DFT results

Calculations on Au2TlAl3 [R-3m] with r2SCAN yield a density of 8.97 g/cm³, an energy above competing phases of 50 meV/atom, a cohesive energy of 3.61 eV/atom and a states at Fermi level of 0.31 per eV per atom.
Calculations on In3Al5O12 [Ia-3d] with r2SCAN yield a computed band gap of 3.26 eV.
With the study of adsorption in HSE06 (starting from r2SCAN+rVV10's structures), we obtain for CdCoS2(100) [Pna21] (slab: large) an adsorption energy of CO by HSE06 of -0.70 eV.
Calculations on SiO2 [I41/amd] with r2SCAN yield a density of 3.89 g/cm³, an energy above competing phases of 219 meV/atom and a cohesive energy of 6.22 eV/atom. When SiO2 (phase not stated) is measured, the density is 2.65 g/cm³ (crystalline) and the cohesive energy is 6.43 eV per atom (heats of formation).
Calculations on MoTeSe [P63mc] with the study of doping limits (r2SCAN+rVV10, against HSE06's band edges) yield a n-type doping limit below the conduction-band bottom of -0.89 eV.
With r2SCAN+rVV10, we obtain for the (211) surface of BaLa2Te4 [I-42d] a surface energy of 0.66 J/m².
Calculations on GdAg7TiV7O8F32 [P1] with HSE06 yield a computed band gap of 1.89 eV.
Calculations on NaZnSnPS [R3m] with r2SCAN+rVV10 yield a volume of 22.6 Å³ per atom.